Calculated properties

At the PET-OMAD-S (machine-learned potential) level, orthorhombic C2MgP2Sn in #25 (remark: doubtful: it relaxed to a cell whose proportions differ from the given one's by over 8%) shows a lowest optical phonon frequency at Γ (imaginary shown as negative) of -53.70 1/cm.